Computed values

formula  space group  case  lab value  method  result
BaZn$_{2}$P$_{2}$  No. 139  -  -  GGA-PBEsol  elastic stiffness constant C$_{33}$ 95.48 GPa; elastic stiffness constant C$_{44}$ 26.31 GPa; Poisson's ratio (Hill) 0.267; polycrystalline longitudinal sound velocity 4.490 km s⁻¹; shear sound speed (polycrystalline) 2.533 km s⁻¹; θ$_{D}$ from elastic constants 307.0 K
La$_{2}$Bi  No. 139  -  -  GGA-PBEsol  elastic stiffness constant C$_{33}$ 109.3 GPa; elastic stiffness constant C$_{44}$ 25.72 GPa; Poisson's ratio (Hill) 0.262; polycrystalline longitudinal sound velocity 3.362 km s⁻¹; shear sound speed (polycrystalline) 1.911 km s⁻¹; θ$_{D}$ from elastic constants 197.8 K
Hf2TaC2N  P3m1  -  -  GGA-PBEsol  elastic stiffness constant C$_{33}$ 504.7 GPa; elastic stiffness constant C$_{44}$ 216.8 GPa; polarization-averaged intraband plasma energy 5.542 eV; Drude ħω_p (ab-plane component) 5.803 eV; free-carrier plasma energy in the c direction 4.980 eV; direction-averaged resistivity scaling figure of merit (ρ$_{0λ}$) 11.59 10⁻¹⁶ Ω m²
CdCS3  R-3c  -  -  GGA-PBEsol  elastic stiffness constant C$_{33}$ 53.96 GPa; elastic stiffness constant C$_{44}$ 15.58 GPa; Poisson's ratio (Hill) 0.346; polycrystalline longitudinal sound velocity 4.610 km s⁻¹; shear sound speed (polycrystalline) 2.239 km s⁻¹; θ$_{D}$ from elastic constants 277.9 K
HfV$_{2}$NbN$_{4}$  No. 187  -  -  GGA-PBEsol  elastic stiffness constant C$_{33}$ 664.5 GPa; elastic stiffness constant C$_{44}$ 157.3 GPa; Poisson's ratio (Hill) 0.255; polycrystalline longitudinal sound velocity 7.815 km s⁻¹; shear sound speed (polycrystalline) 4.481 km s⁻¹; θ$_{D}$ from elastic constants 696.1 K
InScN2  P3m1  -  -  GGA-PBEsol  elastic stiffness constant C$_{33}$ 157.6 GPa; elastic stiffness constant C$_{44}$ 48.30 GPa; Poisson's ratio (Hill) 0.349; polycrystalline longitudinal sound velocity 6.181 km s⁻¹; shear sound speed (polycrystalline) 2.980 km s⁻¹; θ$_{D}$ from elastic constants 406.3 K
ordered Ge$_{0.25}$Si$_{0.75}$  No. 156  -  -  GGA-PBEsol  elastic stiffness constant C$_{33}$ 201.1 GPa; elastic stiffness constant C$_{44}$ 46.20 GPa; Poisson's ratio (Hill) 0.226; empirical-model Hv 8.854 GPa; polycrystalline longitudinal sound velocity 7.242 km s⁻¹; shear sound speed (polycrystalline) 4.308 km s⁻¹
CuAu-ordered In$_{0.5}$Ga$_{0.5}$P  -  (001) biaxial strain, ε = +3%  -  GGA-PBEsol  elastic stiffness constant C$_{33}$ 92.16 GPa; elastic stiffness constant C$_{44}$ 51.87 GPa; elastic strain energy 12.26 meV per atom; mean in-plane stress (negative in compression) 2.969 GPa; Poisson's ratio (Hill) 0.253; polycrystalline longitudinal sound velocity 5.167 km s⁻¹
2H-SiC  No. 186  under 5 GPa  SiC (3C, F-43m) at ambient pressure: Debye temperature 1200 K; SiC (phase not stated) at ambient pressure: Poisson's ratio 0.19 (bulk value), longitudinal speed of sound 11400 m/s, or 11.4 km/s (ceramic, sintered plate, average of nine points, ultrasonic pulse-echo), transverse speed of sound 7.6 km/s (macroscopically isotropic)  GGA-PBEsol  elastic stiffness constant C$_{33}$ 574.5 GPa; elastic stiffness constant C$_{44}$ 151.8 GPa; Poisson's ratio (Hill) 0.192; polycrystalline longitudinal sound velocity 12.24 km s⁻¹; shear sound speed (polycrystalline) 7.559 km s⁻¹; θ$_{D}$ from elastic constants 1148 K
Zr$_{2}$HfCN$_{2}$  No. 139  -  -  GGA-PBEsol  elastic stiffness constant C$_{33}$ 564.8 GPa; elastic stiffness constant C$_{44}$ 155.5 GPa; polarization-averaged intraband plasma energy 6.798 eV; Drude ħω_p (ab-plane component) 7.194 eV; free-carrier plasma energy in the c direction 5.929 eV; direction-averaged resistivity scaling figure of merit (ρ$_{0λ}$) 9.846 10⁻¹⁶ Ω m²
Ta3HfC4  P4/mmm  -  -  GGA-PBEsol  elastic stiffness constant C$_{33}$ 687.4 GPa; elastic stiffness constant C$_{44}$ 182.8 GPa; Poisson's ratio (Hill) 0.221; polycrystalline longitudinal sound velocity 6.559 km s⁻¹; shear sound speed (polycrystalline) 3.927 km s⁻¹; θ$_{D}$ from elastic constants 578.0 K
β-cristobalite SiO$_{2}$  No. 122  -  SiO2 (amorphous): longitudinal speed of sound 5968 m/s, or 5.968 km/s (293 K, fused silica), transverse speed of sound 3764 m/s (293 K); SiO2 (amorphous, vitreous): Poisson's ratio 0.17 (298 K); SiO2 (quartz, P3121): Debye temperature 570 K (298 K, from elastic constants, from room-temperature elastic constants)  GGA-PBEsol  elastic stiffness constant C$_{33}$ 82.78 GPa; elastic stiffness constant C$_{44}$ 21.52 GPa; Poisson's ratio (Hill) 0.057; polycrystalline longitudinal sound velocity 5.314 km s⁻¹; shear sound speed (polycrystalline) 3.643 km s⁻¹; θ$_{D}$ from elastic constants 477.3 K